Crystal, Space group, Case, Method, Remark, Result
Ga2InRhSc4 (10-10), R-3m, 6.8-Å-thick slab, DFT (PBEsol), -, N(E) within ~0.2 eV of E_F 0.767 states/eV per atom
Mn3Ni, P63/mmc, "(10-10) surface, 4.3 Å film", vdW-DF2, doubtful: it includes the strain energy of another functional's geometry, surface energy 2.04 J/m2
Ca2N2Sr (11-20), P-3m1, 7.9-Å-thick slab, PET-OMat-S (machine-learned potential), -, surface energy 0.80 J/m2
IrSrTi (100), P4/nmm, 10.7-Å-thick slab, DFT (PBEsol), -, surface energy 1.25 J/m2
Ag2Cr2S6Sn, C2/m, -, MACE-MPA-0 (machine-learned potential), -, bulk modulus 55 GPa
Al2C3Ti5 MAX phase, -, "silicon substitutional on aluminum, substituted fraction x = 1/8", PET-MAD-S 1.6 (machine-learned potential), -, substitution energy -0.24 eV
AuCo7Fe2Ti2, Cm, close dopant pair, r2SCAN meta-GGA, doubtful, d_min(Au–Au) 2.627 Å
PdRu3Si3Zr2 (010), Amm2, 10.9-Å-thick slab, r2SCAN meta-GGA, -, surface energy 2.40 J/m2
Ca2Cu4Zn3Al, P-4m2, "Ga substituting for Al, 1 in 4", r2SCAN meta-GGA, -, a-axis lattice constant 4.106 Å; c 10.30 Å; average of the 8 shortest interatomic distances from the doping site 2.704 Å; atomic volume change ΔΩ/Ω_0 0.002 %
Al3In4P6Sb, P1, "selenium substitutional on phosphorus (site 1 of 6), substituted fraction x = 1/12", HSE06 hybrid DFT, doubtful: it includes the strain energy of another functional's geometry, substitution energy 0.66 eV
ZnIn2Se4, P-42m, -, DFT (PBEsol), -, single-crystal elastic constant C44 29.37 GPa; ν_VRH 0.276; longitudinal sound speed in the polycrystalline material 3.471 km s⁻¹; transverse sound velocity v_t of the polycrystalline aggregate 1.931 km s⁻¹; Debye temperature derived from elastic moduli 214.6 K
Ga2Ge2InLu3Ni, Amm2, -, DFT (PBEsol), -, N(E) within ~0.4 eV of E_F 0.421 states/eV per atom; mixing enthalpy with respect to P-62m Lu3NiGa2Ge3 and P-62m Lu3NiGa2In3 8.293 meV/atom
wurtzite zinc sulfide, -, "molybdenum substitutional on zinc, substituted fraction x = 1/18", HISS, -, computed energy gap between occupied and unoccupied states 2.159 eV
HfInPt4, P2_1/m, "neutral interstitial argon atom, periodic cell with 24 atoms", r2SCAN+SOC, -, N(E) within ~0.4 eV of E_F 0.314 states/eV per atom
kotulskite (PdTe), P63/mmc, "(10-10) surface, 7.2 Å film", HSE06 hybrid DFT, doubtful: it includes the strain energy of another functional's geometry, surface energy 0.34 J/m2
Al2CTa3, P4_132, "nitrogen substitutional on carbon, substituted fraction x = 1/4", WC, doubtful: it includes the strain energy of another functional's geometry, substitution energy -1.38 eV
Cs2FeH6Na, P-3m1, -, optPBE-vdW, doubtful: it includes the strain energy of another functional's geometry, ΔE_f -0.17 eV per atom
FrAsSe3, P21, "(100) surface, 19.8 Å film", DFT (PBEsol), -, surface energy 0.28 J/m2
La3Cu4P4O2, I4/mmm, -, r2SCAN meta-GGA, -, N(E) within ~0.4 eV of E_F 0.268 states/eV per atom
AlTe2Y6 (10-10), P-62m, 7.1-Å-thick slab, PET-OMat-S (machine-learned potential), -, surface energy 0.58 J/m2
ordered Rb0.5K0.5N2 (010), C2/m, 4.4-Å-thick slab, SOGGA, -, N(E) within ~0.2 eV of E_F 0.833 states/eV per atom
AlPd9Zr2, P4/mmm, -, BEEF-vdW, -, N(E) within ~0.4 eV of E_F 0.302 states/eV per atom
C3HfTaV, I4mm, -, r2SCAN meta-GGA, -, a-axis lattice constant 3.146 Å; c 13.25 Å; crystallographic density D_x 11.30 g/cm³; mean distance to the closest neighbouring atom 2.147 Å; shortest interatomic contact 2.123 Å
Co4Ga5Mn, P4/mmm, -, MACE-MPA-0 (machine-learned potential), -, average volume per atom 12.3 Å³ per atom